Simulation summary

Ta3Mn2Fe (P4/mmm) by hybrid DFT (HSE06) (remark: doubtful: the cell isn't fully relaxed) → net magnetization 0.18 Bohr magnetons per atom
Co1 Cu1 Ga2 Ir2 Ti2 (P-4m2) by DFT (PBEsol) → net magnetization 0.15 Bohr magnetons per atom
Cr1 F6 Y1 (R-3), -4.5% biaxial strain in (0001), no Poisson relaxation by hybrid DFT (HSE06) → net magnetization 0.38 Bohr magnetons per atom
Ce1 Co2 P2 (I4/mmm) by optB86b-vdW → net magnetization 0.23 Bohr magnetons per atom
Ba2 Ir1 O6 Zn1 (Fm-3m) by MS-B86bl (remark: not the ground state) → net magnetization 0.30 Bohr magnetons per atom
Fe1 Ni1 Pt1 (I4mm), +2.4% biaxial strain in (110), no Poisson relaxation by DFT (LDA) → net magnetization 1.21 Bohr magnetons per atom
NaTlFe2Se4 (C2), on the lattice of NaTlFe2S4 by DFT (PBEsol) → net magnetization 0.00 Bohr magnetons per atom
Au7 V1 (Fm-3m) by HISS → net magnetization 0.37 Bohr magnetons per atom
Cr1 Fe2 Ni2 Pd1 (Imm2) by AM05 (remark: not the ground state) → net magnetization 1.70 Bohr magnetons per atom
Cr1 F6 Sb1 (R-3) by DFT (PBEsol) → net magnetization 0.38 Bohr magnetons per atom
Fe1 Pb3 Se1 Te3 (R3m) by DFT (r2SCAN) (remark: not the ground state) → net magnetization 0.50 Bohr magnetons per atom
Fe1 Ge1 K2 Te4 (I-42m), +0.5% [001] uniaxial strain by r²SCAN+rVV10 → net magnetization 0.50 Bohr magnetons per atom
O6 Pb1 Ru1 Sc2 (R3), biaxially strained by +1% in the (0001) plane by DFT (LDA) → net magnetization 0.20 Bohr magnetons per atom
CoPt (Pmma) by OFR2 (remark: not the ground state) → net magnetization 0.00 Bohr magnetons per atom; vs expt.: CoPt (tetragonal, P4/mmm): saturation moment per atom 1.18 μB
PtNi5 (P4/mmm), on the lattice of CoNi5 by DFT (r2SCAN) → net magnetization 0.64 Bohr magnetons per atom
Gd1 In2 N6 Sc3 (P3m1) by hybrid DFT (HSE06) → net magnetization 0.58 Bohr magnetons per atom